{"formula": "ordered Hf₀.₅Zr₀.₅S₀.₅Se₁.₅", "sg": "#8", "case": "ultrathin sheet, 3 monolayers", "xc": "rVV10", "remark": "doubtful", "E_vac − E_VBM [eV]": 5.83}
{"formula": "ordered In₀.₂Al₀.₈P (100) surface", "sg": "#82", "case": "film 4.4 angstroms in thickness", "xc": "DFT (PBEsol)", "E_vac − E_VBM [eV]": 5.69}
{"formula": "Co₂Al₅", "sg": "#194", "case": "lead substitutional on cobalt (12-fold site), 1/8 substitution", "xc": "DFT (PBEsol)", "DOS near E_F (about ±0.4 eV) [states/eV per atom]": 0.391}
{"formula": "In₆Se₅S", "sg": "#156", "case": "cadmium substitutional on indium (site 2 of 6), 1/18 substitution", "xc": "HSE06+D3(BJ)", "remark": "doubtful", "net magnetic moment of the simulation cell (spin only) [μ_B]": 1}
{"formula": "Cs₄RuO₄", "sg": "#87", "case": "sulfur substitutional on oxygen, 1/16 substitution", "xc": "Hartree-Fock", "remark": "not the ground state", "net magnetic moment of the simulation cell (spin only) [μ_B]": 8, "largest local spin magnetic moment μ_spin [μ_B]": 2.149}
{"formula": "MnRh₂Al", "sg": "#225", "case": "chromium substitutional on manganese, 1/8 substitution", "xc": "PET-OMat-S (machine-learned potential)", "substitutional energy [eV]": 0.56}
{"formula": "Ta5AlSi2", "sg": "Fmmm", "xc": "r2SCAN meta-GGA", "lattice constant a [Å]": 9.332, "lattice parameter b [Å]": 9.335, "length of lattice vector c [Å]": 11.90}
{"formula": "Ba3Ta2CrO9", "sg": "P-3m1", "xc": "DFT (PBEsol)", "DOS near E_F (about ±0.4 eV) [states/eV per atom]": 0.132, "spin polarisation near the Fermi level [%]": -78.51, "largest local spin magnetic moment μ_spin [μ_B]": 2.049}
{"formula": "Fe₂Pt₃Ni₃", "sg": "#98", "case": "neutral nickel vacancy defect (next to 4 Fe, 4 Ni and 4 Pt), 32-atom supercell, referenced to the pure elements", "xc": "r2SCAN meta-GGA", "ΔE_f [eV]": 1.49}
{"formula": "CoCuAl", "sg": "P21/m", "case": "(100) surface, 15.4 Å film", "xc": "vdW-DF-cx", "total magnetic moment per atom [Bohr magnetons per atom]": 0.45}
{"formula": "CoPt₂Cu", "sg": "#160", "xc": "r2SCAN+rVV10", "remark": "doubtful: it includes the strain energy of another functional's geometry", "E_f [eV atom⁻¹]": -0.02}
{"formula": "MgNi2Al", "sg": "P4/mmm", "case": "(110) surface, 8.1 Å film", "xc": "HSEsol", "E_vac − E_F [eV]": 4.36}
{"formula": "InSbF₆", "sg": "#12", "case": "titanium substitutional on indium, 1/4 substitution", "xc": "r2SCAN meta-GGA", "remark": "doubtful: the cells may differ in a second way, such as a distortion that only some of them made, so their differences needn't come from the stated change", "substitutional energy [eV]": -3.55}
{"formula": "Ta₂PtCoCu₂Al₂", "sg": "#115", "xc": "BLYP", "DOS near E_F (about ±0.4 eV) [states/eV per atom]": 0.374}
{"formula": "Pd₈AuIn₂ (001) surface", "sg": "#71", "case": "film 18.0 angstroms in thickness", "xc": "r2SCAN meta-GGA", "surface energy γ [J/m^2]": 1.51}
{"formula": "TiTa2NbC4", "sg": "P4/mmm", "xc": "rMS-RPBEl", "DOS near E_F (about ±0.4 eV) [states/eV per atom]": 0.312}
{"formula": "Hf₃RhPd₂Al₃ (10-10) surface", "sg": "#189", "case": "film 18.6 angstroms in thickness", "xc": "r2SCAN meta-GGA", "E_vac − E_F [eV]": 3.97}
{"formula": "VWPt6", "sg": "P-6m2", "case": "Ni substituting for Pt (site 2 of 2), 1 in 18", "xc": "DFT (PBEsol)", "DOS near E_F (about ±0.4 eV) [states/eV per atom]": 0.851}
{"formula": "Ba₂RhNi₂ (11-20) surface", "sg": "#166", "case": "film 8.5 angstroms in thickness", "xc": "r2SCAN meta-GGA", "DOS near E_F (about ±0.2 eV) [states/eV per atom]": 0.994}
{"formula": "Ni₂Zn₂Ge", "sg": "#164", "xc": "DFT (PBEsol)", "E_f [eV atom⁻¹]": -0.26}
{"formula": "ordered Al₂SiSe₀.₅S₀.₅", "sg": "#82", "xc": "HSE12", "volume [Å3/atom]": 22.3}
{"formula": "BaNiO₃", "sg": "#186", "xc": "revM06", "theoretical band gap [eV]": 4.93}
{"formula": "NbMo₃S₃Se₅", "sg": "#8", "case": "tellurium substitutional on selenium (site 3 of 5), 1/10 substitution", "xc": "rVV10", "DOS near E_F (about ±0.4 eV) [states/eV per atom]": 0.383}
{"formula": "Rb₂MgMnF₆", "sg": "#225", "case": "indium substitutional on magnesium, 1/4 substitution", "xc": "r2SCAN meta-GGA", "remark": "doubtful", "substitutional energy [eV]": 5.57}